Hf2SiN4 in Pca21, No. 29 by DFT-r2SCAN → V/N 12.1 Å^3/atom
Nb4Si3 in Pnma, No. 62 by DFT-r2SCAN → V/N 15.8 Å^3/atom